| formula | space group | system | experiment | functional | remark | result |
|---|---|---|---|---|---|---|
| AgZn2GaTe4 (silver zinc gallium telluride) | No. 121 | - | - | r2SCAN+rVV10 and r2SCAN | - | strongest Raman line 132 cm-1; strongest Raman line percent of area 36; strongest Raman line efficiency 2400 ×10⁻⁹ per cm per sr; total Raman efficiency 6600 ×10⁻⁹ per cm per sr; mean electronic permittivity 8.77 |
| NdHO | No. 129 | for T = 600 K | - | r2SCAN meta-GGA | - | cubic forces at classical thermal displacements percent of harmonic 25; four phonon percent of heat carrying phonons scattering 7; tunnelling percent of conductivity 10 |
| La6PtO12 (lanthanum platinum oxide) | No. 148 | - | - | HSE06 hybrid DFT | - | electronic permittivity 5.47; refractive index 2.34; birefringence 0.114; reflectance below the gap 0.161; electronic polarisability 43.6 Å³ per formula unit |
| SrCuGaF6 (strontium copper gallium fluoride) | No. 5 | - | - | r2SCAN meta-GGA | - | powder d 2.37 pm/V; largest d with pump and harmonic polarised alike 5.25 pm/V; Miller ratio 1.003 pm/V |
| Bi3ScO6 (bismuth scandium oxide) | No. 14 | n-type carriers | - | r2SCAN + SOC | - | Seebeck coefficient at 900 K (doping 1e+18 per cm³) -654 μV/K; Seebeck coefficient at 900 K (doping 1e+19 per cm³) -457 μV/K; Seebeck coefficient at 900 K (doping 1e+20 per cm³) -273 μV/K; Seebeck coefficient at 900 K (doping 1e+21 per cm³) -146 μV/K |
| BaMg(CO3)2 | R-3c | holes | - | r2SCAN + SOC | - | Seebeck coefficient at 600 K (doping 1e+18 per cm³) 722 μV/K; Seebeck coefficient at 600 K (doping 1e+19 per cm³) 524 μV/K; Seebeck coefficient at 600 K (doping 1e+20 per cm³) 327 μV/K; Seebeck coefficient at 600 K (doping 1e+21 per cm³) 148 μV/K |
| Sr6YRh(BO3)6 | No. 148 | p-type conduction | - | HSE06 + SOC | The holes are so heavy that they may hop rather than move in bands, which the calculation assumes | Seebeck coefficient at 300 K (doping 1e+18 per cm³) 740 μV/K; Seebeck coefficient at 300 K (doping 1e+19 per cm³) 542 μV/K; Seebeck coefficient at 300 K (doping 1e+20 per cm³) 342 μV/K; Seebeck coefficient at 300 K (doping 1e+21 per cm³) 131 μV/K |
| Sr2YOsO6 (strontium yttrium osmium oxide) | No. 14 | for T = 600 K | - | r2SCAN meta-GGA | - | frequency below which heat is carried (50%) 60 cm-1; frequency below which heat is carried (90%) 168 cm-1 |
| Cs3SbS4 | No. 62 | for T = 300 K | - | r2SCAN+rVV10 | - | frequency below which heat is carried (50%) 21 cm-1; frequency below which heat is carried (90%) 63 cm-1 |
| Bi2ZnO4 (bismuth zinc oxide) | No. 12 | n-type carriers | - | HSE06 + SOC | - | Seebeck coefficient at 300 K (doping 1e+18 per cm³) -460 μV/K; Seebeck coefficient at 300 K (doping 1e+19 per cm³) -267 μV/K; Seebeck coefficient at 300 K (doping 1e+20 per cm³) -107 μV/K; Seebeck coefficient at 300 K (doping 1e+21 per cm³) -25 μV/K |
| Ca4SbAsO | I4mm | holes | - | r2SCAN + SOC | - | highest power factor over relaxation time (with a coefficient of at least 100 microvolt per K, 300 K) 4.7 ×10¹⁰ W/(m K² s) |
| K2SnSe3 (potassium tin selenide) | No. 2 | for T = 300 K | - | r2SCAN+rVV10 | - | lattice thermal conductivity within one 100 nm grain (a) 0.53 W/(m K); lattice thermal conductivity within one 100 nm grain (b) 0.51 W/(m K); lattice thermal conductivity within one 100 nm grain (c) 0.58 W/(m K) |
| Zn2MnTe3 (zinc manganese telluride) | No. 9 | - | - | r2SCAN+rVV10 and PBEsol+U | signs depend on the cell's orientation | piezoelectric stress coefficient (e31) 0.02 C/m²; piezoelectric stress coefficient (e32) 0.01 C/m²; piezoelectric stress coefficient (e33) -0.04 C/m²; piezoelectric stress coefficient (e35) 0.00 C/m² |
| FeRhNbO6 (iron rhodium niobium oxide) | No. 102 | - | - | PBEsol+U | - | largest shear thickness coupling k2 2.3 %; largest clamped film e31f 1.11 C/m²; largest harvesting figure 2.4 GPa |
| Hf-Au compound HfAu | No. 129 | - | - | r2SCAN meta-GGA | - | percent change of axes for 1 percent of volume (a) 0.34; percent change of axes for 1 percent of volume (c) 0.33 |
| LiIO3 | No. 173 | - | formation enthalpy -120.31 kcal/mol (298 K) | r2SCAN meta-GGA | - | formation energy -1.0 eV per atom |
| CdCl2 (cadmium chloride) | No. 166 | - | - | r2SCAN+rVV10 | - | highest mode slope 11.1 cm-1/GPa; highest mode Gruneisen parameter 1.00; least Gruneisen parameter of modes from 50 cm-1 0.16; bulk modulus 21 GPa |
| HfZrO4 (hafnium zirconium oxide) | No. 115 | - | - | r2SCAN meta-GGA | - | isochoric specific heat at 298 K 0.339 J/(g K) |
| CuIn3P2S2 | No. 115 | - | - | HSE06 + SOC | - | undoped Seebeck coefficient (a, 600 K) -625 μV/K; undoped Seebeck coefficient (a, 900 K) -410 μV/K; undoped Seebeck coefficient (c, 600 K) -707 μV/K; undoped Seebeck coefficient (c, 900 K) -492 μV/K |
| Ho-Pd-Bi compound HoPdBi | No. 216 | for T = 300 K | - | r2SCAN meta-GGA | - | median free path (heat carriers) 36 nm; median speed (heat carriers) 1.8 km/s; median lifetime (heat carriers) 15 ps |
| BaTiIrO6 (barium titanium iridium oxide) | No. 149 | for T = 600 K | - | r2SCAN meta-GGA | - | lattice thermal conductivity within one 100 nm grain (a) 1.9 W/(m K); lattice thermal conductivity within one 100 nm grain (b) 1.9 W/(m K); lattice thermal conductivity within one 100 nm grain (c) 1.0 W/(m K) |
| LiCaVF6 | P312 | - | - | r2SCAN+U | without LO-TO splitting | highest zone-center phonon 543 cm⁻¹ |
| BeCdSi2P4 | I-4 | at 600 K | - | r2SCAN meta-GGA | - | cubic forces at classical thermal displacements percent of harmonic 21; four phonon percent of heat carrying phonons scattering 11; tunnelling percent of conductivity 2 |
| Te3SeO8 | No. 2 | - | - | r2SCAN+rVV10 and r2SCAN | - | strongest infrared line 584 cm-1; strongest infrared line's intensity 2293 km/mol; total infrared intensity 12616 km/mol; highest polar longitudinal frequency 824 cm-1 |